Computed values

Formula & Space group & System & Theory & Remark & Result \\
\hline
PtSSe3V & Cm, monoclinic & 2D form, N = 2 layers & LDA & - & density of states within about 0.2 eV of the Fermi energy 0.452 states/eV per atom; spin polarization near the Fermi level 58.26 %; maximum local spin moment 1.022 μ_B \\
Zn4S2SeTe & Pmm2 & neutral Se vacancy, 32-atom cell, from the pure elements & r2SCAN & - & E_f 3.6 eV \\
MgHg2Te3 & P3m1 & Bi substituting for Te (site 3 of 6), 1 in 18 & PBEsol & doubtful & total magnetic moment per cell 0.468 μ_B; maximum local spin moment 0.063 μ_B \\
AgIn5Mg4 & - & (110)-oriented film, ≈9-Å-thick layer & r2SCAN & - & work function 4.0 eV \\